Simulation summary

r²SCAN+U+rVV10 gives KYFeCl6 (space group C2, monoclinic) a valence band effective density of states Nv at room temperature of 5e+20 cm⁻³, an energy separation to the next valence band of the same spin of 1.36 eV and an energy spacing ΔE between the α- and β-spin valence-band tops of 0.84 eV.

r²SCAN+U predicts that FeV2(PO4)3 (space group P-1, triclinic) has a valence band effective density of states Nv at room temperature of 2.1e+20 cm⁻³, an energy separation to the next valence band of the same spin of 0.09 eV and an energy spacing ΔE between the α- and β-spin valence-band tops of 0.61 eV.

r2SCAN meta-GGA predicts that lacunar spinel GaMo4S8 (space group F-43m, cubic) has a valence band effective density of states Nv at room temperature of 3.4e+20 cm⁻³, an energy separation to the next valence band of the same spin of 0.03 eV and an energy spacing ΔE between the α- and β-spin valence-band tops of 0.09 eV.

r²SCAN+rVV10 predicts that RbTlNbBr6 (space group C2/c, monoclinic) has a valence band effective density of states Nv at room temperature of 2.7e+20 cm⁻³, an energy separation to the next valence band of the same spin of 0.00 eV and an energy spacing ΔE between the α- and β-spin valence-band tops of 1.62 eV.

r²SCAN+rVV10 gives C8H10FeO4 (space group P-1, triclinic) a valence band effective density of states Nv at room temperature of 1e+21 cm⁻³ and an energy separation to the next valence band of the same spin of 0.91 eV.

r²SCAN+rVV10 predicts that Cs4La3PuTe8 (space group R-3m) has a valence band effective density of states Nv at room temperature of 9.1e+19 cm⁻³, an energy separation to the next valence band of the same spin of 0.00 eV and an energy spacing ΔE between the α- and β-spin valence-band tops of 0.40 eV.

r²SCAN+rVV10 gives K2HgNpCl6 (space group R3) a valence band effective density of states Nv at room temperature of 1.7e+20 cm⁻³, an energy separation to the next valence band of the same spin of 0.17 eV and an energy spacing ΔE between the α- and β-spin valence-band tops of 0.16 eV.

r²SCAN+U predicts that MgMn5Cr(PO4)6 (space group P1, triclinic) has a valence band effective density of states Nv at room temperature of 3.8e+20 cm⁻³, an energy separation to the next valence band of the same spin of 0.04 eV and an energy spacing ΔE between the α- and β-spin valence-band tops of 0.07 eV.

r²SCAN+U predicts that V(PO4)F (space group P-1) has a valence band effective density of states Nv at room temperature of 6e+20 cm⁻³, an energy separation to the next valence band of the same spin of 0.27 eV and an energy spacing ΔE between the α- and β-spin valence-band tops of 0.90 eV.

r²SCAN+U predicts that InTaVO6 (space group C2/c, monoclinic) has a valence band effective density of states Nv at room temperature of 1.2e+21 cm⁻³, an energy separation to the next valence band of the same spin of 0.00 eV and an energy spacing ΔE between the α- and β-spin valence-band tops of 1.31 eV.

r²SCAN+U predicts that CaVSi2O7 (space group C2, monoclinic) has a valence band effective density of states Nv at room temperature of 4e+20 cm⁻³, an energy separation to the next valence band of the same spin of 1.05 eV and an energy spacing ΔE between the α- and β-spin valence-band tops of 1.02 eV.

r²SCAN+U predicts that GaVO3 (space group Pnma, orthorhombic) has a valence band effective density of states Nv at room temperature of 2.3e+20 cm⁻³, an energy separation to the next valence band of the same spin of 0.00 eV and an energy spacing ΔE between the α- and β-spin valence-band tops of 1.66 eV.

r2SCAN meta-GGA predicts that EuGaTeO6 (space group P-31c, trigonal) has a valence band effective density of states Nv at room temperature of 3e+20 cm⁻³, an energy separation to the next valence band of the same spin of 0.00 eV and an energy spacing ΔE between the α- and β-spin valence-band tops of 0.34 eV.

r²SCAN+rVV10 predicts that C20H40CuN6O8 (space group P-1, triclinic) has a valence band effective density of states Nv at room temperature of 3e+20 cm⁻³, an energy separation to the next valence band of the same spin of 0.70 eV and an energy spacing ΔE between the α- and β-spin valence-band tops of 0.23 eV.

r²SCAN+U gives La2MgVO6 (space group R-3) a valence band effective density of states Nv at room temperature of 1.4e+21 cm⁻³, an energy separation to the next valence band of the same spin of 1.59 eV and an energy spacing ΔE between the α- and β-spin valence-band tops of 1.50 eV.

r²SCAN+U+rVV10 gives RbNiAsCl6 (space group P312, trigonal) a valence band effective density of states Nv at room temperature of 9.6e+20 cm⁻³, an energy separation to the next valence band of the same spin of 0.58 eV and an energy spacing ΔE between the α- and β-spin valence-band tops of 0.07 eV.

r2SCAN meta-GGA predicts that GdAl3(BO3)4 (space group C2, monoclinic) has a valence band effective density of states Nv at room temperature of 1e+21 cm⁻³, an energy separation to the next valence band of the same spin of 0.00 eV and an energy spacing ΔE between the α- and β-spin valence-band tops of 0.02 eV.

r²SCAN+U+rVV10 gives KLiWBr6 (space group P-31c, trigonal) a valence band effective density of states Nv at room temperature of 1.5e+20 cm⁻³, an energy separation to the next valence band of the same spin of 0.00 eV and an energy spacing ΔE between the α- and β-spin valence-band tops of 0.70 eV.

r²SCAN+rVV10 predicts that Rb3Ca2CuCl9 (space group C2/m, monoclinic) has a valence band effective density of states Nv at room temperature of 2.8e+20 cm⁻³, an energy separation to the next valence band of the same spin of 0.70 eV and an energy spacing ΔE between the α- and β-spin valence-band tops of 0.39 eV.

r²SCAN+U predicts that Ac2NbVO6 (space group R-3, rhombohedral) has a valence band effective density of states Nv at room temperature of 2.4e+20 cm⁻³ and an energy spacing ΔE between the α- and β-spin valence-band tops of 0.59 eV.

r²SCAN+U gives Tl2MgVF6 (space group Fm-3m, cubic) a valence band effective density of states Nv at room temperature of 4.6e+21 cm⁻³, an energy separation to the next valence band of the same spin of 0.00 eV and an energy spacing ΔE between the α- and β-spin valence-band tops of 2.70 eV.

r²SCAN+rVV10 predicts that RbNpS2 (space group R-3m, rhombohedral) has a valence band effective density of states Nv at room temperature of 4.8e+19 cm⁻³, an energy separation to the next valence band of the same spin of 0.17 eV and an energy spacing ΔE between the α- and β-spin valence-band tops of 2.32 eV.

r²SCAN+U+rVV10 gives SrCa2MnCl8 (space group P2/m) a valence band effective density of states Nv at room temperature of 4.2e+20 cm⁻³, an energy separation to the next valence band of the same spin of 0.03 eV and an energy spacing ΔE between the α- and β-spin valence-band tops of 0.63 eV.

r²SCAN+U+rVV10 gives Cs3MnCl7 (space group P4/mbm) a valence band effective density of states Nv at room temperature of 1.7e+21 cm⁻³, an energy separation to the next valence band of the same spin of 0.00 eV and an energy spacing ΔE between the α- and β-spin valence-band tops of 0.01 eV.